* MgTa2F12·2H2O (P-1), no spin: r²SCAN+rVV10 crystal density 4.19 g/cm3, E_coh 4.98 eV atom⁻¹
* NaLaTi2Bi2O2 (P4/nmm, tetragonal): r²SCAN+rVV10 crystal density 7.21 g/cm3, E_coh 5.08 eV atom⁻¹, DOS at EF 0.07 per eV per atom